Simulation summary

- Sr2AuSb (space group Fm-3m), neutral Sr vacancy, 32-atom cell, from the pure elements: LDA (remark: doubtful: it includes the strain energy of another functional's geometry) E_f 3.7 eV
- CaIr4Zn8 (space group I4/mmm), neutral Zn vacancy (next to 1 Ca, 4 Ir and 5 Zn), 26-atom cell, from the pure elements: r2SCAN+SOC (remark: doubtful: it includes the strain energy of another functional's geometry) E_f 1.1 eV
- CoFe2Ni5 (space group Pbam, #55), neutral Ni on the Co site, pure-element reservoirs, 32-atom supercell: MACE-MPA-0 (machine-learned potential) E_f -0.1 eV
- Ge2Sn3 (space group C2, #5), neutral Sn-site vacancy (site 6 of 6), supercell of 30 atoms, under germanium-rich conditions: SCAN (remark: doubtful: it includes the strain energy of another functional's geometry) E_f 2.2 eV